Simulation summary

## α-Ga2O3 (R-3c) with Ta on 1.56% of the Ga sites (6.5×10²⁰ cm⁻³), periodic array of neutral dopants, at the undoped r2SCAN lattice, site symmetry 1, no spin-orbit coupling
TASK on r2SCAN geometries results
remark: not checked against measurements; another form is close in energy, and other methods may prefer it; dopant states pin the Fermi level, so the carrier count is an estimate
computed mean energy of the majority-spin Ta d level in the gap (above the valence band edge): 4.31 eV
computed bottom of the majority-spin Ta d level in the gap (above the valence band edge): 4.31 eV
computed top of the majority-spin Ta d level in the gap (above the valence band edge): 4.31 eV
filling of the majority-spin Ta d level in the gap: 100 %
share on Ta of the majority-spin Ta d level in the gap: 78 %